When mercury tin sulfide (HgSnS) (P21/m, monoclinic) is calculated with HSE06, the calculated band gap with SOC is 0.00 eV.

We ran r2SCAN on Ni5Pt7 intermetallic (Pmmm, orthorhombic) and found that its calculated band gap with SOC is 0.00 eV.

We ran HSE06 on bismuth indium tin telluride (BiInSn2Te4) (I-4m2, tetragonal) and found that its calculated band gap with SOC is 0.00 eV.

We ran r2SCAN on AgAuZnAl intermetallic (F-43m, cubic) and found that its calculated band gap with SOC is 0.00 eV.

We ran r2SCAN on V6IrAl intermetallic (Amm2, orthorhombic) and found that its calculated band gap with SOC is 0.00 eV.

We ran HSE06 on cesium potassium bismuth oxide (CsKBiO3) (C2/c, monoclinic) and found that its calculated band gap with SOC is 0.00 eV.

When La2Pt2Cu intermetallic (Immm, orthorhombic) is calculated with r2SCAN, the calculated band gap with SOC is 0.00 eV.

We ran r2SCAN on Sc4Hf3NbN8 (R-3m) and found that its calculated band gap with SOC is 0.00 eV.

When strontium ytterbium manganese oxide (Sr3YbMn2O8) (Amm2, orthorhombic) is calculated with r2SCAN+U, the calculated band gap with SOC is 0.00 eV.

We ran r2SCAN on WMnCoIr intermetallic (Pmmm, orthorhombic) and found that its calculated band gap with SOC is 0.00 eV.

When La2Pd3PtAl2 intermetallic (P3m1, trigonal) is calculated with r2SCAN, the calculated band gap with SOC is 0.00 eV.

We ran r2SCAN on sodium thallium cobalt oxide (Na4Tl3CoO8) (R-3m, rhombohedral) and found that its calculated band gap with SOC is 1.06 eV.

We ran r2SCAN on palladium platinum indium boride (Pd2Pt4In2B) (I4/mmm, tetragonal) and found that its calculated band gap with SOC is 0.00 eV.

When CsRbPo4 (P4/mmm, tetragonal) is calculated with r2SCAN+rVV10, the calculated band gap with SOC is 0.00 eV.

We ran HSE06 on BaZrBi2 intermetallic (R-3m, rhombohedral) and found that its calculated band gap with SOC is 0.00 eV.

When Na2Pt3Ga (R-3m) is calculated with r2SCAN, the calculated band gap with SOC is 0.00 eV.

We ran r2SCAN on Pt8Ag intermetallic (P-31m, trigonal) and found that its calculated band gap with SOC is 0.00 eV.

When Y4SbAs3 (Cmmm) is calculated with HSE06, the calculated band gap with SOC is 0.00 eV.

We ran r2SCAN on Y3NiPt2Zn3 intermetallic (P-62m, hexagonal) and found that its calculated band gap with SOC is 0.00 eV.

When gold indium antimonide (Au3In2Sb2) (C2/m, monoclinic) is calculated with r2SCAN, the calculated band gap with SOC is 0.00 eV.

We ran HSE06 on Ta2PdTe6 (C2/m) and found that its calculated band gap with SOC is 0.00 eV.

When Ni2VTe2Se (P21/m, monoclinic) is calculated with r2SCAN+rVV10, the calculated band gap with SOC is 0.00 eV.

When Ta4W3Pt (Pmmm) is calculated with r2SCAN, the calculated band gap with SOC is 0.00 eV.

When La2Pt3InAl4 (P-4m2) is calculated with r2SCAN, the calculated band gap with SOC is 0.00 eV.

We ran r2SCAN+rVV10 on Cs2NpSe4 (I4/mmm) and found that its calculated band gap with SOC is 0.00 eV.

We ran r2SCAN on Cu2Au3Zn4 intermetallic (Immm, orthorhombic) and found that its calculated band gap with SOC is 0.00 eV.

When cesium gold neptunium telluride (Cs2Au2NpTe4) (C2/m, monoclinic) is calculated with r2SCAN+rVV10, the calculated band gap with SOC is 0.00 eV.

When NaCuTeSe3 (P21/m, monoclinic) is calculated with r2SCAN+rVV10, the calculated band gap with SOC is 0.00 eV.

When YAgAu2Zn2 intermetallic (P-3m1, trigonal) is calculated with r2SCAN, the calculated band gap with SOC is 0.00 eV.

When lanthanum hafnium iridium germanide (La2HfIr4Ge3) (P-4m2, tetragonal) is calculated with r2SCAN, the calculated band gap with SOC is 0.00 eV.

When Ca2Ir3Ga9 (C2/c) is calculated with r2SCAN, the calculated band gap with SOC is 0.00 eV.

When indium aluminum sulfide (InAlS2) (C2/m, monoclinic) is calculated with HSE06, the calculated band gap with SOC is 0.00 eV.